When the Ga-Li pair (Ga_As–Li_i) in ZB GaAs (charge 0, Cs but nearly C3v symmetry, local vibrational mode: the 4th highest of 4, mostly of atoms other than the defect's Li) is calculated with r2SCAN (remark: a nearby empty level may soften the modes too much; may lie within the host's longitudinal optical band), the isotope shift of the harmonic wavenumber (⁶Li in place of ⁷Li at the defect's Li) is 0.9 cm-1. When the band of the rock of GeH3 bonded to Ge (4 modes per cell) at the reacting site after the step Ge2H6(g) → GeH3* + GeH3* (at two bonded surface atoms (bare Ge and bare Ge)) on otherwise H-covered Si(110) (1.3 nm² cell) is calculated with PBEsol (remark: not checked against measurements; the product may have lower forms; rough, from few k-points), the infrared intensity (per cell, summed over both in-plane directions) is 1.2 km/mol. When the reaction Rh(C2H4)2(acac)* → Rh(CH3C(O)CHC(CH2)O)(C2H4)2* + H* on Rh(111) precovered with 1.3 acac per nm² (1.57 nm² cell, acac: acetylacetonate) is calculated with harmonic transition-state theory on rev-vdW-DF2 (remark: this method missed its lab check on clean surfaces' barriers; any barrier to entering the layer is left out; may be too fast, as any rise to the separated fragments isn't counted), the log10 of the reaction probability per collision from the gas (300 °C, if the layer doesn't block it) is 0.0. When an O atom (bonded to 2 In and 1 Ga; 2.96 Å from the defect) at an O vacancy (charge 0; the missing O was bonded to 1 In and 2 Ga; nearest metals Ga at 1.5 Å, Ga at 1.7 Å, In at 2.7 Å, Ga at 3.3 Å and Zn at 3.6 Å) in a-InGaZnO (In:Ga:Zn = 3:2:1) is calculated with r2SCAN (remark: not checked against measurements; a learned potential made the glass; with the core hole its sign may differ), the initial-state O 1s binding-energy shift (relative to its element's mean in the defect-free film) is -0.40 eV and the initial-state O 1s binding-energy shift (relative to the same atom without the defect) is -0.24 eV. When the etch step (*Si)3CH + CH3(g) → (*Si)3C• + CH4(g) (CH3• taking H) on H-terminated 4H-SiC(000-1) (one H per surface C atom) (0.98 nm² surface cell) is calculated with RPBE//r²SCAN+rVV10 (remark: not checked against measurements; on the hexagonally stacked one of this polytype's two terraces), the adsorption energy before reaction (negative if bound) is 0.04 eV, the reaction energy (from the separated reactants to the separated products) is -0.41 eV, the reaction energy (from the separated reactants to the adsorbed products, before desorption) is -0.40 eV and the desorption energy of the gaseous product is -0.01 eV. When the etch step (*N)2(*NH)Si(OH) + H2O(g) → (*N)(*NH)Si(OH)2 + *NH (H2O breaking the Si-N back bond (to *N), with a neighbouring group of the surface as the proton's relay) on amorphous Si3N4 with NH2 and NH surface densities of 4.3 and 4.3 nm⁻² (Si center, neighbors before reaction O (1.64 Å), N (1.71 Å), N (1.79 Å) and N (1.86 Å), scission of the 1.86 Å bond, 1.16 nm² cell) is calculated with r²SCAN+rVV10 (remark: one patch of a glass that a learned potential made; one site of one small amorphous model; the surface is metastable, as it has a lower form), the highest occupied level of the slab (before the step, relative to vacuum) is -4.70 eV and the lowest unoccupied level of the slab (before the step, relative to vacuum) is -0.88 eV. We ran HSE06 on O-deficient site (V_O) with added N close to the a-ZrO2/a-Al2O3 interface (0.1 Å deep in a-Al2O3, measured from interface 1) (remark: one site in one model; the defect moves or rebonds away from this site; its depth differs with its charge) and found that its net spin moment (charge state +2) is 1 μB, its length of the N atom's shortest bond, to O (charge state +2) is 1.390 Å, its intrinsic atomic orbital (IAO) charge of the N atom (charge state +2) is -0.32 e and its largest Hirshfeld spin of one atom, on N (charge state +2) is 0.71 μB. When the etch step (*Ge)2GeH2 + H(g) → (*Ge)GeH3 + *Ge• (H• breaking the Ge-Ge back bond; once the site has reacted with 1 H2) on Ge(111) with a monolayer of H (one on each outermost Ge atom) (1.25 nm² surface cell) is calculated with HSE06-D3(BJ)//r²SCAN+rVV10 (remark: its k-points omit Γ, so the gap may be too wide), the calculated gap of the thin slab with its surface states (before the step) is 1.88 eV, the highest occupied level of the slab (before the step, relative to vacuum) is -4.91 eV and the lowest unoccupied level of the slab (before the step, relative to vacuum) is -3.03 eV. When the Ca-Fe pair (CaGa–FeGa) in wurtzite GaN (#186) (charge +1, spin 5/2, about Cs symmetry, nucleus: Ga with 4 N at 1.92 to 1.97 Å, 6.24 Å from the atom with the most spin, mean of 2 alike) is calculated with PBEsol on HSE06 geometries (remark: the ground state is unsure; not a gapped ground state in this method; the isotropic part lacks core polarization), the isotropic ⁶⁹Ga hyperfine coupling a is -11.1 MHz and the axial ⁶⁹Ga hyperfine coupling b (A∥ = a + 2b) is 0.56 MHz. When a V atom (in C3H8O3V; bonded to 3 O, and to O of the surface) of the adsorbed product of the step O-VO(OiPr)2* + H2O → O-VO(OH)(OiPr)* + iPrOH (earlier: VO(OiPr)3 binds at O-H and loses OiPr as iPrOH) on (101) face of alpha-cristobalite SiO2 carrying 4.9 hydroxyls per square nanometre as single silanols (surface coverage 0.61 nm⁻²) is calculated with HSE06 ΔSCF on r²SCAN+rVV10 geometries (remark: its lab check passed, but had no case like this; its calibration, in a metal, may not carry over; the product may have lower forms; less sure, as electrons probably drifted into a level that the hole pulls down; less sure for a transition metal in a compound), the core-level V 2p3/2 binding energy (from the vacuum level of the adsorbate-free surface, calibrated to one measured line) is 523.39 eV. When the reaction Al* + 3 F* + 3 Hdmae(g) → Al vacancy + Al(dmae)3(g) + 3 HF(g) (dmae = 2-dimethylaminoethoxide) at a top Al atom (originally bonded to 3 F and 3 O) on fluorinated alpha-Al2O3(0001), 10.2 F/nm² (rebuilt surface, 1.37 nm² simulation cell) is calculated with ωB97M-V//r²SCAN+rVV10 (remark: r2SCAN+rVV10 missed its lab check on which materials etch; the surface has many rebuilt forms, and lower ones may exist), the overall reaction energy per atom removed is 4.35 eV. We ran PBEsol ΔSCF on r²SCAN+rVV10 geometries on a C atom (in C2H6N; bonded to 3 H and N; one of 2 alike) of the adsorbed product of the step ZrCp(NMe2)3 → Zr(C5H5)(NMe2)2* + NMe2* on clean m-HfO2(-111) (surface coverage 0.76 nm⁻²) (remark: its lab check passed, but had no case like this; the product may have lower forms) and found that its core-level C 1s binding energy (from the vacuum level of the adsorbate-free surface, calibrated to one measured line) is 290.30 eV. We ran rev-vdW-DF2 on single Re atom on freestanding 1H-NbS2 monolayer with an S divacancy formed by removing the top and bottom S atoms of one column (at its landing site) and found that its Bader charge of Re is -0.19 e, its Hirshfeld moment of Re is 0.00 μB, its net spin moment is 0.0 μB, its shortest Re-Nb distance is 2.45 Å and its shortest Re-S distance is 2.46 Å. We ran rev-vdW-DF2//r²SCAN+rVV10 on the reaction Zr* + 4 F* + PMe3(g) → Zr vacancy + ZrF4(PMe3)(g) at a top Zr atom (originally bonded to 6 F; already out on the surface, 6.4 Å from its lattice site) on fluorinated m-ZrO2(-111) with 18.0 F/nm² (rebuilt surface, 1.33 nm² simulation cell) (remark: not checked against measurements; the surface has many rebuilt forms, and lower ones may exist; the surface is metastable, as it has a lower form) and found that its overall reaction energy per atom removed is 1.22 eV. When P on S's site in zinc-blende ZnS (F-43m) (net spin 1 μB at charge 0 and 0 μB at charge -1) is calculated with DD-r²SCAN (remark: such values missed their lab check), the vertical emission energy if radiative (electron capture at charge 0) is 2.27 eV, the vertical photoionization energy (electron release from charge -1) is 3.29 eV, the vertical emission energy if radiative (hole capture at charge -1) is 0.64 eV and the vertical photoionization energy (hole release from charge 0) is 1.66 eV. We ran rev-vdW-DF2 on O in-diffusion at θ-CuAl2(001) (Al termination) (adsorbed oxygen at 5.5 atoms per nm² (4 per cell), only the most loosely bound atom below the surface, moving from its most favorable site at most 2.15 Å deep to the most favorable one between 2.15 and 5 Å deep) (remark: not checked against measurements; not the effective barrier, as the route passes a lower minimum that would trap the atom) and found that its energy of the saddle point relative to the starting site (without zero-point energy) is 1.42 eV. When an O atom (bonded to 1 In and 2 Ga; to 1 In, 2 Ga and 1 Zn without the defect; 3.12 Å from the defect) at an O vacancy (charge +2; the missing O was bonded to 1 In, 1 Ga and 2 Zn; nearest metals Zn at 1.9 Å, Ga at 2.2 Å, In at 2.6 Å, Zn at 2.7 Å and Zn at 3.0 Å) in amorphous InGaZnO4 of low density (4.75 g/cm³) is calculated with r2SCAN (remark: such values missed their lab check; a learned potential made the glass; includes a lasting rearrangement of the glass; the sign means little, as η is near 1), the quadrupole coupling C_Q of ¹⁷O is -3.79 MHz and the field-gradient asymmetry η is 0.90. When Os on In's site in zinc-blende InP (F-43m) (net spin 0 μB at charge +1 and 1 μB at charge 0) is calculated with r2SCAN (remark: such energies were too low in their lab check), the vertical emission energy if radiative (electron capture at charge +1) is 0.07 eV, the vertical photoionization energy (electron release from charge 0) is 0.36 eV, the vertical emission energy if radiative (hole capture at charge 0) is 0.67 eV and the vertical photoionization energy (hole release from charge +1) is 0.96 eV. When H_O-doped cubic SrTiO3 (Pm-3m) at 4.17% O-site occupancy (2.1×10^21 cm^-3) (non-SOC calculation, ordered array of neutral impurities, host at its undoped r2SCAN lattice constants) is calculated with TASK on r²SCAN geometries (remark: the same calculation in HSE06 missed its lab check), the optical effective mass (undoped host with as many electrons in rigid bands) is 0.803 m_e and the unscreened plasma energy (undoped host with as many electrons in rigid bands) is 1.90 eV. When a gain peak (mostly the C-C stretch of CH3 bonded to C) in the infrared difference spectrum (after less before, reacting groups only, field normal to the surface, 20 cm-1 line width) of the step Pt(MeCp)Me3 → Pt(MeCp)Me2* + Me* on clean Ir(111) (cell area 1.0 nm²) is calculated with r²SCAN+rVV10 (remark: such values missed their lab check in r2SCAN+rVV10; other bonds also changed, which the equation doesn't show; the product may have lower forms), the harmonic wavenumber is 1471 cm-1. We ran HISS on a regular Al–O bond near the Al2O3/In0.5Ga0.5As(110) interface (1.8 Å into the amorphous Al2O3 from interface 1, the upper (110) face of In0.5Ga0.5As against Al2O3, total charge 0, reaction: Al-O + H2 → Al-H + H-O) (remark: one path at one site in one model; may include a change elsewhere in the stack; not checked against measurements) and found that its forward barrier is 0.72 eV, its reverse barrier is 0.19 eV and its reaction energy (final less initial state) is 0.53 eV. We ran PBEsol on anti-site disordering in Cu2Al3 (#164) (LRO parameter 0.00, ordered = 1, random = 0) (remark: the lattice partly rebuilt itself on relaxing; a cell changed shape, which a film might not allow; not fully relaxed) and found that its density is 4.72 g/cm³ and its volume change from the perfect crystal with as many sites (uncertain by 0.5 points or more) is 0.7 %. We ran ωB97M-V/SMD//B3LYP-D4 on the aqueous cleavage of the Si-O bond of SiF3-OSn(OH)3 (a cluster model of a silicate of Sn) by HF2⁻ (3 further explicit waters, etchant at 1 mol/L, associative path) (remark: this method missed its lab check; includes the metal's uptake of water; the metal may hold too few waters; forms with a further bridge, which can be much lower, were left out) and found that its Gibbs energy of the reactant complex relative to the separated reactants (25 °C) is -50.6 kJ/mol, its Gibbs energy of the first transition state relative to the separated reactants (Si-F forms and 2 H transfers, 25 °C) is -36.6 kJ/mol, its Gibbs energy of the first intermediate relative to the separated reactants (adduct, 25 °C) is -62.1 kJ/mol, its Gibbs energy of the second transition state relative to the separated reactants (2 H transfers, 25 °C) is -38.9 kJ/mol, its Gibbs energy of the second intermediate relative to the separated reactants (adduct, 25 °C) is -58.7 kJ/mol and its Gibbs energy of the third transition state relative to the separated reactants (Si-O forms and H transfer, 25 °C) is -40.8 kJ/mol. When a substitutional Ge impurity at the Cd site (GeCd) in ordered Mg0.75Cd0.25Te (#215) (ordered phase of the alloy) is calculated with r²SCAN+rVV10, the Bader charge of the Ge atom (defect charge +2) is 0.54 e, the Bader charge of the Ge atom (defect charge +1) is 0.50 e and the Bader charge of the Ge atom (defect charge 0) is 0.51 e.